First-principles data

PBEsol gives GeSn5 [P3m1] (-1.5% uniaxial strain along [0001]) a density of states within about 0.2 eV of the Fermi level of 0.093 states/eV per atom, an energy relative to the unstrained cell of 1.818 meV/atom and a uniaxial stress, positive in tension of -1.117 GPa.
PBE gives SrCu$_2$N$_2$ [P2/m] ((010) biaxial strain, ε = -1.5%) a density of states within about 0.2 eV of the Fermi level of 0.737 states/eV per atom, an energy relative to the unstrained cell of 3.525 meV/atom and a mean in-plane stress, positive in tension of -2.649 GPa.
PBE+SOC gives cesium-I ((111) biaxial strain, ε = -1.5%) a density of states within about 0.2 eV of the Fermi level of 0.926 states/eV per atom, a mean Fermi velocity of 6.706 10⁵ m/s, an energy relative to the unstrained cell of 1.270 meV/atom and a mean in-plane stress, positive in tension of -0.200 GPa.
PBEsol predicts that Cu$_2$TlTe$_2$ [I4/mmm] has a density of states within about 0.2 eV of the Fermi level of 0.329 states/eV per atom.
LDA gives a sheet of HfTaS2Te2 a density of states within about 0.2 eV of the Fermi level of 0.524 states/eV per atom.
LDA gives W4CoAg [R-3m] a density of states within about 0.2 eV of the Fermi level of 1.026 states/eV per atom and a largest spin moment on one atom of 0.000 μB.
PBE predicts that MoAg$_6$ [Fm$\bar{3}$m] (uniaxially strained by -1% along [111]) has a density of states within about 0.2 eV of the Fermi level of 0.462 states/eV per atom, a spin polarisation near the Fermi level of -3.70 % and a largest spin moment on one atom of 3.067 μB.
PBEsol predicts that NbV$_2$MoS$_6$ [R3] ((0001) biaxial strain, ε = +0.5%) has a density of states within about 0.2 eV of the Fermi level of 0.663 states/eV per atom, a spin polarisation near the Fermi level of 20.18 %, a largest spin moment on one atom of 0.524 μB, an energy relative to the unstrained cell of 0.094 meV/atom and a mean in-plane stress, positive in tension of 0.466 GPa.
PBEsol predicts that NbWAl$_6$ [P4/mmm] (at 16 gigapascals) has a density of states within about 0.2 eV of the Fermi level of 0.407 states/eV per atom.
PBEsol gives CuTiSn [P6$_3$mc] (remark: doubtful) a density of states within about 0.2 eV of the Fermi level of 0.554 states/eV per atom.
r2SCAN predicts that Cd$_3$SiS [P3m1] (in the unit cell of Ca$_3$SiS) has a density of states within about 0.2 eV of the Fermi level of 0.203 states/eV per atom.
PBE gives B4NAsSb2 [R3m] a density of states within about 0.2 eV of the Fermi level of 0.095 states/eV per atom.
PBE predicts that AlRhCo$_2$ [R$\bar{3}$m] has a density of states within about 0.2 eV of the Fermi level of 1.280 states/eV per atom, a mean Fermi velocity of 2.296 10⁵ m/s, a spin polarisation near the Fermi level of -18.57 % and a largest spin moment on one atom of 1.073 μB.
PBE predicts that TaCuS2 [P63mc] (+3% biaxial strain in the (0001) plane) (remark: doubtful) has a density of states within about 0.2 eV of the Fermi level of 0.039 states/eV per atom.
PBE predicts that CdPdAl$_2$ [Fm$\bar{3}$m] has a density of states within about 0.2 eV of the Fermi level of 0.576 states/eV per atom and a mean Fermi velocity of 7.140 10⁵ m/s.
revPBE gives Sc$_3$AlC [Pm$\bar{3}$m] (in the unit cell of Ti$_3$AlC) (remark: doubtful) a density of states within about 0.2 eV of the Fermi level of 0.219 states/eV per atom.
LDA gives Au$_3$Ag$_3$Sn$_2$ [Pmm2] (uniaxially strained by -0.8% along [010]) (remark: doubtful) a density of states within about 0.2 eV of the Fermi level of 0.306 states/eV per atom.
optB88-vdW predicts that MoReSe$_4$ [P$\bar{6}$m2] (at 3 gigapascals) has a density of states within about 0.2 eV of the Fermi level of 0.499 states/eV per atom.
r2SCAN predicts that MoVS2Se2 [P-6m2] (on the lattice of MoReS2Se2) has a density of states within about 0.2 eV of the Fermi level of 0.240 states/eV per atom, a spin polarisation near the Fermi level of -16.36 % and a largest spin moment on one atom of 1.095 μB.
LAK predicts that Ti$_2$NbN$_3$ [I4/mmm] has a density of states within about 0.2 eV of the Fermi level of 0.440 states/eV per atom.
PBEsol predicts that Nb$_2$NAsO [P2/m] (at 2 gigapascals) has a density of states within about 0.2 eV of the Fermi level of 0.519 states/eV per atom.
LDA predicts that CoNbS$_4$ [P$\bar{6}$m2] has a density of states within about 0.2 eV of the Fermi level of 0.747 states/eV per atom.
PBE gives ScBP$_2$ [C2/m] (in the unit cell of AlBP$_2$) a density of states within about 0.2 eV of the Fermi level of 0.316 states/eV per atom.
PW91 gives rock-salt TiC [Fm-3m] (+0.75% biaxial strain in the (001) plane) a density of states within about 0.2 eV of the Fermi level of 0.148 states/eV per atom.